## orthorhombic tantalum pentoxide (Ta2O5) in Pmmn
DFT (r2SCAN) results
mean lattice thermal conductivity at 300 K: 12.46 W/(m K)
mean lattice thermal conductivity at 300 K with a single isotope of each element: 12.47 W/(m K)
lab value: Ta2O5 (phase not stated): thermal conductivity = 0.12 W/(m K) (cross-plane, 0.5-2.0 um sputtered film on silicon)

## HfAuCuZn in F-43m
hybrid DFT (HSE06) results
calculated band gap: 0.0 eV

## orthorhombic CrIrTe in Cmcm
rVV10 results
density of states within about 0.2 eV of the Fermi level: 0.432 states/eV per atom
shear modulus (Hill average): 44.74 GPa
Young's modulus (Hill average): 106.5 GPa
Poisson's ratio (Hill average): 0.190

## hexagonal RbBaCO3F in P-6m2
DFT (r2SCAN) results
calculated band gap: 4.6 eV

## Pt2CuAl in I4/mmm
hybrid DFT (HSE06) results
density of states within about 0.2 eV of the Fermi level: 0.185 states/eV per atom
mean Fermi velocity: 12.25 10⁵ m/s

## tetragonal PtCu2Al in P4/mmm
optB88-vdW results
calculated band gap: 0.0 eV

## NaInSnF6 in P312
PET-MAD-S 1.6 (machine-learned potential) results
volume: 18 Å³ per atom

## trigonal CaMg2Sb2O8 in P-3
DFT (PBEsol) results
remark: doubtful: two programs disagree under PBEsol
lowest optical phonon at the zone centre (negative if imaginary): 28.16 cm⁻¹

## tetragonal Mg5OTe4 in I-4m2
DFT (r2SCAN) results
static permittivity: 10

## orthorhombic ordered Hf0.5Zr0.5PtGa2 in Amm2
DFT (r2SCAN) results
volume: 17 Å³ per atom

## orthorhombic TiNb2Mo3 in Amm2
WC results
density of states within about 0.2 eV of the Fermi level: 0.999 states/eV per atom

## tetragonal YPdAuAg in I-4m2
GAM results
remark: doubtful: it includes the strain energy of another functional's geometry
energy of formation: -0.4 eV per atom

## TiSnSe4 in P2221
hybrid DFT (HSE06) results
calculated band gap: 1.9 eV

## tetragonal InGa2P3 in I-4m2, -2.4% biaxial strain in the (001) plane
DFT (PBEsol) results
volume: 21 Å³ per atom

## Au4In7Pd in P-43m
hybrid DFT (HSE06) results
density of states within about 0.4 eV of the Fermi level: 0.355 states/eV per atom

## orthorhombic Zr3Ru in Immm
MS-PBEl results
energy of formation: -0.3 eV per atom

## K3Na6As2P in Immm, -3% biaxial strain in the (010) plane
hybrid DFT (HSE06) results
calculated band gap: 1.5 eV

## Mg2Ir3Zn3 in Amm2
PET-MAD-S 1.6 (machine-learned potential) results
shear modulus (Hill average): 69.28 GPa
Young's modulus (Hill average): 179.7 GPa
Poisson's ratio (Hill average): 0.297
longitudinal speed of sound in a polycrystal: 4.566 km/s
transverse speed of sound in a polycrystal: 2.454 km/s
elastic Debye temperature: 332.1 K

## rhombohedral MgCdZnTe3 in R3m
HSEsol results
remark: without LO-TO splitting
top optical phonon: 270 cm⁻¹

## D019 Mg3Y
DFT (PBEsol) results
volume: 24 Å³ per atom

## triclinic HgSc2SeTe3 in P1
DFT (PBEsol) results
remark: doubtful
hole mass (harmonic mean over directions): 1.473 m_e

## NbZr3 in Pmm2
DFT (r2SCAN) results
energy of formation: 0.1 eV per atom

## triclinic Ba2B2S5 in P1
DFT (PBEsol) results
hole mass (harmonic mean over directions): 1.040 m_e
shear modulus (Hill average): 8.98 GPa
Young's modulus (Hill average): 23.48 GPa
highest zone-centre vibration of the computed cell: 922.7 cm⁻¹
Poisson's ratio (Hill average): 0.307
longitudinal speed of sound in a polycrystal: 3.248 km/s

## monoclinic ordered Cs0.5Na0.5GeF3 in Pm
hybrid DFT (HSE06) results
lowest optical phonon at the zone centre (negative if imaginary): 36.72 cm⁻¹

## matlockite-type BaFCl in P4/nmm, +1.2% shear strain between [001] and [110]
vdW-DF-cx results
energy relative to the unstrained cell: 0.192 meV/atom
shear stress: 0.226 GPa

## monoclinic ordered Al0.25In0.5Ga0.25OF in Cm
DFT (r2SCAN) results
remark: doubtful: the cell and its end members may not have kept one structure
energy of mixing from AlGa3O4F4 and AlIn3O4F4 in the P3m1 structure: 25.87 meV/atom

## cubic CsPd2H in Fd-3m
PBEsol0 results
calculated band gap: 2.3 eV

## trigonal silver aluminate (AgAlO2) in P3m1
DFT (PBEsol) results
lowest optical phonon at the zone centre (negative if imaginary): -48.26 cm⁻¹
mean electronic relative permittivity: 5.726
long-wavelength refractive index (mean over directions): 2.393
birefringence (extraordinary less ordinary index): 0.122

## MgSi2O5 in Cmcm
N12 results
volume: 9 Å³ per atom

## monoclinic BiPTe in C2/m, at 1 GPa
rVV10 results
density of states within about 0.2 eV of the Fermi level: 0.513 states/eV per atom

## tetragonal SrAuIn2Ge in I4mm, +1% uniaxial strain along [110], other dimensions held
hybrid DFT (HSE06) results
remark: without LO-TO splitting
top optical phonon: 206 cm⁻¹

## monoclinic HgPb2ICl3 in Cm
DFT (r2SCAN) results
remark: doubtful: the cell and its end members may not have kept one structure
energy of mixing from HgPb2Cl4 and HgPb2I4 in the C2/m structure: 3.100 meV/atom